HISS predicts that MnBSi in P21/m (remark: doubtful) has a calculated minimum direct band gap of 1.102 eV.
r²SCAN gives Sn3Cu6PdNi2 in Imm2, No. 44 (pressurized to 20 GPa) a lattice constant a of 3.769 Å, a b-axis lattice constant of 3.772 Å, a c lattice constant of 21.16 Å, a mass per unit volume of 10.61 g/cm3, a nearest-neighbor distance averaged over all atoms of 2.558 Å and a mean distance d_avg of the 12 nearest atoms from the Pd site of 2.635 Å.
r²SCAN gives alpha-zinc pyrovanadate (pressurized to 1.5 GPa) a distance from vanadium to the furthest atom in its first coordination sphere of 1.766 Å and a relative volume change of -3.172 %.
DD-RSH-CAM gives C3H20N4O10 in Fmm2, No. 42 (pressurized to 1 GPa) a calculated minimum direct band gap of 9.986 eV.